LAK on r²SCAN geometries run on amorphous InGaZnO4, Zn atom (bonded to 4 O; 2.50 Å from the defect) at interstitial H (charge +1; as a hydroxyl; nearest metals Zn at 2.5 Å, Ga at 2.5 Å, In at 2.6 Å, Zn at 2.6 Å and In at 2.9 Å) (remark: such values missed their lab check; a learned potential made the glass; includes a lasting rearrangement of the glass) finished: electric quadrupole interaction constant C_Q(⁶⁷Zn) = 21.4 MHz